Simulation summary

Task: estimate the r²SCAN+rVV10 result for triclinic Al2Si4O10(O2) (P-1).
Answer: shear modulus 40 GPa and Young's modulus 98 GPa

Q: What does r2SCAN meta-GGA give for BaSnF6 (R-3)?
A: The shear modulus is 26 GPa and the Young's modulus is 65 GPa.